First-principles data

ordered Hf0.5Zr0.5O2 [Pc], oxygen self-interstitial (O_i), polar orthorhombic phase, Hf and Zr in alternate (001) planes, charge +1, spin 1/2, about C1 symmetry, nucleus: Zr with 7 O at 2.03 to 2.28 Å, 4.57 Å from the atom with the most spin / PBEsol on HSE06 geometries (remark: this charge is never the stable one) / quadrupolar coupling constant of ⁹¹Zr: 17.7 MHz / Voronoi spin population of the atom: 0.003 electrons